rhombohedral bismuth selenide in R-3m, #166, -1.2% uniaxial strain along [11-20] by LDA → E_strain 0.860 meV atom⁻¹, σ (uniaxial, tension positive) -0.841 GPa
fcc gold, -3% biaxial strain in the (111) plane by SevenNet-0 (machine-learned potential) → E_strain 6.786 meV atom⁻¹, avg. in-plane stress (+ = tension) -2.656 GPa
MgAgAl4 in C2/m, #12, +0.8% biaxial strain in the (001) plane by PET-OMat-S (machine-learned potential) → E_strain 0.488 meV atom⁻¹, avg. in-plane stress (+ = tension) 0.571 GPa
ordered SrBr0.75Cl1.25 in Pm, #6, +1.8% shear strain between [100] and [010] by r2SCAN → E_strain 0.315 meV atom⁻¹, shear stress 0.174 GPa
TaCrC in P3m1, #156, -0.75% biaxial strain in the (11-20) plane by PET-OMat-S (machine-learned potential) → E_strain 1.899 meV atom⁻¹, avg. in-plane stress (+ = tension) -3.643 GPa
Ca6S5Se in C2/m, #12, -2% uniaxial strain along [100] by MACE-MPA-0 (machine-learned potential) → E_strain 2.591 meV atom⁻¹, σ (uniaxial, tension positive) -1.724 GPa
LaGeN2F in Cmcm, #63, -0.8% uniaxial strain along [100] by PBEsol+D3 → E_strain 0.343 meV atom⁻¹, σ (uniaxial, tension positive) -0.939 GPa
anatase titanium dioxide, +1.5% uniaxial strain along [110], other dimensions held by Buckingham (force field) → E_strain 2.419 meV atom⁻¹, σ (uniaxial, tension positive) 4.487 GPa
Hg2GeSiAs4 in I-4, #82, -2% uniaxial strain along [001] by PBEsol → E_strain 1.441 meV atom⁻¹, σ (uniaxial, tension positive) -0.920 GPa
wurtzite gallium arsenide, +6.75% shear strain between [0001] and [11-20] by bond-order (force field) → E_strain 12.07 meV atom⁻¹, shear stress 2.510 GPa
Sr2Ag2AsPO8 in Amm2, #38, +1% uniaxial strain along [010] by PET-MAD-S 1.6 (machine-learned potential) → E_strain 0.430 meV atom⁻¹, σ (uniaxial, tension positive) 0.968 GPa
h-boron nitride, +1% uniaxial strain along [11-20], other dimensions held by LDA → E_strain 2.389 meV atom⁻¹, σ (uniaxial, tension positive) 8.938 GPa
tin selenide in P3m1, #156, +2.4% biaxial strain in the (0001) plane by rVV10 (remark: doubtful: it relaxed to a cell whose proportions differ from the given one's by over 8%) → E_strain 4.886 meV atom⁻¹, avg. in-plane stress (+ = tension) 1.102 GPa
Li2TlAlSe4 in I-4, #82, -2% biaxial strain in the (001) plane by PET-OMAD-S (machine-learned potential) → E_strain 2.228 meV atom⁻¹, avg. in-plane stress (+ = tension) -0.756 GPa
ordered Mo0.25W0.75 in Immm, #71, +2% biaxial strain in the (010) plane, other dimensions held by PET-OMat-S (machine-learned potential) → E_strain 24.54 meV atom⁻¹, avg. in-plane stress (+ = tension) 11.71 GPa
BeMg3SeTeS2 in Cm, #8, -1.6% uniaxial strain along [010] by r2SCAN → E_strain 1.220 meV atom⁻¹, σ (uniaxial, tension positive) -1.045 GPa
ordered Sc0.5Al0.5N in R3m, #160, +3% biaxial strain in the (0001) plane, other dimensions held by PBEsol → E_strain 24.76 meV atom⁻¹, avg. in-plane stress (+ = tension) 10.24 GPa
In3Ga2P2Sb3 in C2, +1.6% biaxial strain in the (010) plane, other dimensions held by r2SCAN+D3(BJ) → E_strain 5.705 meV atom⁻¹, avg. in-plane stress (+ = tension) 1.957 GPa
Sc8Zr2ZnHg in I4/mmm, +2% uniaxial strain along [110] by PET-OMAD-S (machine-learned potential) → E_strain 1.800 meV atom⁻¹, σ (uniaxial, tension positive) 1.189 GPa
TiP2O6F2 in P-3m1, #164, -0.75% biaxial strain in the (0001) plane by r2SCAN+D3(BJ) → E_strain 1.167 meV atom⁻¹, avg. in-plane stress (+ = tension) -1.981 GPa
PtCoO2 delafossite, +1.5% biaxial strain in the (10-10) plane by r2SCAN+SOC → E_strain 7.959 meV atom⁻¹, avg. in-plane stress (+ = tension) 8.161 GPa
SnSi4Ge2C in Cm, #8, -4.5% biaxial strain in the (001) plane by GFN1-xTB (tight binding) → E_strain 27.50 meV atom⁻¹, avg. in-plane stress (+ = tension) -4.768 GPa
Li4RaSb2 in R-3m, #166, -1% biaxial strain in the (0001) plane by revTPSS → E_strain 1.245 meV atom⁻¹, avg. in-plane stress (+ = tension) -0.787 GPa
chalcopyrite CdSnP2 in I-42d, +1.5% shear strain between [110] and [001] by r2SCAN → E_strain 0.771 meV atom⁻¹, shear stress 0.646 GPa